Computed values

When tetragonal C1 O2 Ti2 [I-4m2] (on the lattice of Ge2CO2) is calculated with PBE+D3(BJ) (remark: doubtful), the ε_∞ (isotropic average) is 8.053 and the mean long-wavelength refractive index is 2.838.
When cubic Al3 As4 B1 [P-43m] is calculated with PBE (remark: doubtful), the ε_∞ (isotropic average) is 10.97.
We ran PBEsol on tetragonal Al3 As1 Sb2 [I-4m2] (remark: doubtful) and found that its ε_∞ (isotropic average) is 11.63 and its mean long-wavelength refractive index is 3.410.
We ran LDA on KBr [Pm-3m] (at 8 GPa) and found that its ε_∞ (isotropic average) is 3.498, its mean long-wavelength refractive index is 1.870 and its double refraction (n_e − n_o) is 0.000. In experiments on KBr (Fm-3m) at ambient pressure, the electronic permittivity is 2.35 (290 K). In experiments on KBr (phase not stated) at ambient pressure, the refractive index is 1.56 (average index).